DFT results

| Formula | Space group | Case | Method | Remark | Result |
|---|---|---|---|---|---|
| interstitial Re in amorphous Hf41Si11N48 | - | relaxed from the largest voids, mean over sites | DFT (r2SCAN) | a learned potential made the glass | Bader charge of Re (at rest) -0.59 e; Bader volume of Re (at rest) 22.1 Å³; magnetic moment of Re (at rest) 0 μB; distance from Re to its nearest atom (at rest) 2.13 Å |
| Ta5N6 | P63/mcm | interstitial rhenium | DFT (r2SCAN) | - | Bader charge of Re 1.14 e; magnetic moment of Re 0 μB; relaxation volume 7.3 Å³; shortest Re-N distance 2.10 Å; shortest Re-Ta distance 2.67 Å |
| NbB2 | P6/mmm | rhenium diffusing interstitially | DFT (r2SCAN) | - | Bader charge of Re (at the transition state) -0.08 e; magnetic moment of Re (at the transition state) 0 μB; relaxation volume (at the transition state) 27.6 Å³; shortest Re-B distance (at the transition state) 1.98 Å |
| interstitial Re in amorphous ZrB2 | - | relaxed from the largest voids, mean over sites | DFT (r2SCAN) | a learned potential made the glass | Bader charge of Re (at the easiest hop's saddle) -0.31 e; Bader volume of Re (at the easiest hop's saddle) 18.2 Å³; magnetic moment of Re (at the easiest hop's saddle) 0 μB; distance from Re to its nearest atom (at the easiest hop's saddle) 2.11 Å |
| interstitial Re in amorphous Cu50Ta50 | - | relaxed from the largest voids, mean over sites | DFT (r2SCAN) | a learned potential made the glass | Bader charge of Re (at rest) -0.90 e; Bader volume of Re (at rest) 19.3 Å³; magnetic moment of Re (at rest) 0 μB; distance from Re to its nearest atom (at rest) 2.51 Å |
| TaC | Fm-3m | rhenium diffusing interstitially | DFT (r2SCAN) | - | Bader charge of Re (at the transition state) 0.36 e; magnetic moment of Re (at the transition state) 0 μB; relaxation volume (at the transition state) 25.8 Å³; shortest Re-C distance (at the transition state) 1.94 Å; shortest Re-Ta distance (at the transition state) 2.18 Å |
| interstitial Re in amorphous Ti42Si8N50 | - | relaxed from the largest voids, mean over sites | DFT (r2SCAN) | a learned potential made the glass | Bader charge of Re (at rest) 0.49 e; Bader volume of Re (at rest) 18.2 Å³; magnetic moment of Re (at rest) 0 μB; distance from Re to its nearest atom (at rest) 2.03 Å |
| V2N | P-31m | rhenium dopant on a vanadium site | DFT (r2SCAN) | - | Bader charge of Re -0.08 e; magnetic moment of Re 0 μB; relaxation volume 2.2 Å³; shortest Re-N distance 2.00 Å |